Calculated properties

| compound | symmetry | method | remark | formation energy [eV per atom] | experiment |
|---|---|---|---|---|---|
| SrMgPd$_2$Cd | I$\bar{4}$m2, tetragonal | HSE06 | - | -0.64 | - |
| Ti$_5$Te$_4$ | I4/m, tetragonal | PBEsol | - | -0.75 | - |
| Hf$_2$SnSiO$_8$ | P2/m, monoclinic | PBEsol | - | -2.86 | - |
| Nb$_3$Mo$_2$WC$_2$N$_4$ | Cm, monoclinic | PBEsol | - | -0.65 | - |
| UAuC2 | P4/nmm | PBEsol | - | 0.42 | - |
| Ti$_3$CoIr$_2$Si$_3$ | P3m1, trigonal | OFR2 | doubtful: it includes the strain energy of another functional's geometry | -0.46 | - |
| Fe4CoAl5 | P4/mmm | PBEsol | - | -0.42 | - |
| PbZnSeTe | Cc | r2SCAN | - | -0.54 | - |
| LaZnAl | P63mc | PBEsol | - | -0.40 | - |
| GeCl2F | I4/mmm | HSE06 | - | -1.18 | - |
| gallium(III) phosphate (GaPO$_4$) | P6$_2$22, hexagonal | LAK | doubtful: it includes the strain energy of another functional's geometry | -2.36 | GaPO4 (trigonal, P3121): formation enthalpy = -1413 kJ/mol |
| WSn$_2$O$_6$ | P4$_2$/mnm, tetragonal | LAK | doubtful: it includes the strain energy of another functional's geometry | -1.98 | - |
| YCuSi | P4/nmm, tetragonal | PBEsol | - | -0.69 | - |
| Mo3NbC2N2 | R-3m | r2SCAN | - | -0.25 | - |
| barium hexafluoroiridate(IV) (BaIrF$_6$) | R$\bar{3}$m, rhombohedral | RPA@r2SCAN | - | -2.55 | - |
| RhGa$_2$Al$_6$ | P$\bar{6}$2m, hexagonal | HSE06 | - | -0.34 | - |
| PdLi$_4$ | Immm, orthorhombic | PET-OMAD-S (machine-learned potential) | - | -0.20 | - |
| CoRhAl | F$\bar{4}$3m, cubic | r2SCAN | - | -0.16 | - |
| BaLaAuTe$_3$ | Cmcm, orthorhombic | PBEsol | - | -1.31 | - |
| Sr2IrPt3Al4 | P-4m2 | LDA | doubtful: it includes the strain energy of another functional's geometry | -0.91 | - |
| Co$_2$NiGeSi$_2$ | P4/mmm, tetragonal | LDA | doubtful: it includes the strain energy of another functional's geometry | -0.36 | - |
| W5RuNi2 | P-4m2 | r2SCAN | - | 0.11 | - |
| YFe | P6$_3$/mmc, hexagonal | PBEsol | - | 0.04 | - |
| CsLiHgTe$_2$ | I$\bar{4}$m2, tetragonal | MS0 | - | -0.89 | - |